Calculated properties

Calculations on NaTlSn2F6 in R3, #146 with r2SCAN+rVV10 yield a ΔE(VB1–VB2) of 0.79 eV. With DFT (r2SCAN), we obtain for La3RhIrPtSn3 in P-6, #174 a DOS(EF) (with SOC) of 0.51 per eV per atom.